{"compound": "Cs4KH5", "space_group": "R-3m", "system": "(11-20) surface, 4.3 Å film", "method": "r²SCAN", "EA [eV]": 0.42}
{"compound": "ZrIr5P", "space_group": "P4/mmm", "system": "niobium incorporated on the zirconium sublattice (Nb_Zr), 1 in 4", "method": "HSE06", "density of states within about 0.4 eV of the Fermi energy [states/eV per atom]": 0.340}
{"compound": "BaCu2Si", "space_group": "R-3m", "system": "lithium incorporated on the copper sublattice (Li_Cu), 1 in 16", "method": "r²SCAN", "density of states within about 0.4 eV of the Fermi energy [states/eV per atom]": 0.398}
{"compound": "(10-10)-oriented CaVGe3 surface", "space_group": "P63/mmc", "system": "15.9 Å film", "method": "PBEsol", "work function Φ [eV]": 4.16}
{"compound": "MoVS3Se", "space_group": "Pmm2", "system": "P substituting for S (site 2 of 3), 1 in 12", "method": "HISS", "density of states within about 0.4 eV of the Fermi energy [states/eV per atom]": 0.280}
{"compound": "Zr2TiNi", "space_group": "P4mm", "method": "AM05", "density of states within about 0.2 eV of the Fermi energy [states/eV per atom]": 0.995, "average Fermi velocity [10⁵ m/s]": 2.520}
{"compound": "TiNb", "system": "(110) film, about 10 Å thick, with Ga for the outermost Nb", "method": "PBEsol", "density of states within about 0.2 eV of the Fermi energy [states/eV per atom]": 1.200}
{"compound": "(100)-oriented MgYSc surface", "space_group": "P4/nmm", "system": "8.4 Å film", "method": "r²SCAN", "density of states within about 0.2 eV of the Fermi energy [states/eV per atom]": 1.275}
{"compound": "SrSbO2Cl", "space_group": "P21/m", "method": "r²SCAN", "orientationally averaged effective hole mass (harmonic average) [m₀]": 1.400}
{"compound": "(110)-oriented V3SiC surface", "space_group": "Cmcm", "system": "5.8 Å film", "method": "PBEsol", "surface formation energy [J/m²]": 3.21}
{"compound": "(100)-oriented CdHg2SeTe2 surface", "space_group": "Cmc21", "system": "20.2 Å film", "method": "PBEsol", "EA [eV]": 4.70}
{"compound": "(010)-oriented NiPS surface", "space_group": "P21/c", "system": "10.9 Å film", "method": "SOGGA", "remark": "doubtful: it includes the strain energy of another functional's geometry", "surface formation energy [J/m²]": 0.74}